DFT results

| Crystal | Case | Method | Remark | Binding energy of the Mo 3d5/2 photoemission line (zero at the Fermi level, calibrated using one measured line) [eV] | ΔBE(Mo 3d5/2) vs. the substrate peak [eV] | ΔBE_initial(Mo 3d5/2) vs. substrate peak [eV] | Final-state contribution to the Mo 3d5/2 core-level shift relative to the substrate peak [eV] |
|---|---|---|---|---|---|---|---|
| clean Mo(110) surface | surface Mo atom (bonded to 10 Mo, and to 2 C and Ru of the adsorbate; 0.1 Å below the adsorbate-free surface's top heavy atom) beside intact adsorbed tricarbonyl(1,3-cyclohexadiene)ruthenium, surface coverage 0.89 nm⁻² | r2SCAN ΔSCF on r2SCAN+rVV10 geometries | its lab check passed, but had no case like this | 227.46 | -0.44 | -0.40 | -0.04 |